First-principles data

1. La2PtZn3Ga4 [No. 115], neutral Vac_Pt, relative to the pure elements, supercell of 40 atoms: DFT-r2SCAN formation energy 2.3 eV